{"compound": "ordered In0.75Al0.25P0.75Sb0.25", "space_group": "No. 8", "system": "in the unit cell of Ga3AlP3Sb", "method": "DFT-HSE06", "remark": "without LO-TO splitting", "highest optical phonon frequency at Γ [cm⁻¹]": 511}
{"compound": "Na2HgSiS3Se", "space_group": "Cm", "system": "on the lattice of Ag2HgSiS3Se", "method": "DFT-HSE06", "remark": "doubtful: a control may not isolate what it is meant to, or may not be quite as described; without LO-TO splitting", "highest optical phonon frequency at Γ [cm⁻¹]": 548}
{"compound": "CuLa3Se7Sn", "space_group": "No. 173", "system": "(0001) biaxial strain, ε = +2.4%", "method": "DFT-PBEsol", "remark": "without LO-TO splitting", "highest optical phonon frequency at Γ [cm⁻¹]": 260}
{"compound": "AlPtSr2", "space_group": "No. 160", "system": "+2% strain applied along the [11-20] axis", "method": "DFT-PBEsol", "remark": "without LO-TO splitting", "highest optical phonon frequency at Γ [cm⁻¹]": 301}